First-principles data

| compound | symmetry | case | method | remark | result |
|---|---|---|---|---|---|
| Ta$_3$Ru$_5$B$_2$ | P4/mbm | - | GGA-PBE | - | DOS within ~0.4 eV of E$_F$ 0.248 states/eV per atom |
| ordered In$_{0.25}$Ga$_{0.25}$Al$_{0.5}$N | P$\bar{4}$2m | Sn-on-Ga substitution (Sn$_{Ga}$), under +1% of biaxial strain in the (001) plane, 1 in 4 | PET-OMat-S (machine-learned potential) | - | ΔE$_{sub}$ 1.75 eV |
| Li4Ga4Al2SnGe | Cm | - | GGA-PBEsol | - | formation energy from the elements -0.19 eV per atom |
| MnAu$_2$ | I4/mmm | neutral vacancy on the Au sublattice (V$_{Au}$), 27-atom cell | r2SCAN meta-GGA | - | DOS within ~0.4 eV of E$_F$ 0.370 states/eV per atom; near-E$_F$ spin polarization -18.43 %; net magnetic moment of the simulation cell (spin only) 38.45 Bohr magnetons; largest local magnetic moment (spin contribution) 4.196 Bohr magnetons |
| RuNiAl$_2$ | P4/mmm | - | AM05 | - | calculated band gap 0.00 eV |
| (11$\bar{2}$0)-oriented BeCdZnSe$_3$ surface | P3m1 | 4.0 Å film | HSE06@PBE | - | calculated band gap 3.44 eV |
| CdGeS2 | Pm | - | GGA-PBE | - | mixing enthalpy with respect to R3m GeS and R3m CdS -11.18 meV/atom |
| (11$\bar{2}$0)-oriented hexagonal MoP surface | - | 11.2 Å film | GGA-PBE | - | DOS within ~0.2 eV of E$_F$ 0.709 states/eV per atom |
| TaGeSi | C2 | - | GGA-PBEsol | - | mean atomic volume 15.1 A^3/atom |
| In$_3$P$_2$As | Pmm2 | Sn-on-P substitution (Sn$_{P}$) (site 3 of 3), 1 in 8 | r2SCAN meta-GGA | - | unit cell dimension a 4.242 Å; lattice parameter b 12.87 Å; unit-cell edge length c 6.012 Å; average distance from the impurity site to the 4 nearest atoms 2.761 Å; per-atom volume change ΔV/V$_0$ 2.798 % |
| ordered Mg$_{0.5}$Hg$_{0.5}$Te | P$\bar{4}$m2 | - | PET-OMat-S (machine-learned potential) | - | mixing enthalpy with respect to F$\bar{4}$3m MgTe and F$\bar{4}$3m HgTe 9.940 meV/atom |
| ordered Sb$_2$S$_{1.5}$Se$_{1.5}$ | Pmc2$_1$ | two-dimensional structure, 1 layer | PBE+D3(BJ) | doubtful | electron affinity 4.29 eV |
| (11$\bar{2}$0)-oriented CaCuP surface | P6$_3$/mmc | 6.0 Å film | GGA-PBEsol | - | electron affinity 3.65 eV |
| Cu | - | (001)-oriented slab, about 7 Å thick | GGA-PBEsol | - | DOS within ~0.2 eV of E$_F$ 0.319 states/eV per atom |
| ScInGa$_2$O$_6$ | R3 | neutral In-on-Sc antisite (In$_{Sc}$), 40-atom cell, from the pure elements | GGA-PBEsol | - | formation energy 4.85 eV |
| TiMoN$_2$ | Pmm2 | neutral vacancy on the N sublattice (V$_{N}$) (next to 4 Mo and 2 Ti), 32-atom cell, from the pure elements | PET-OMAD-S (machine-learned potential) | - | formation energy 3.05 eV |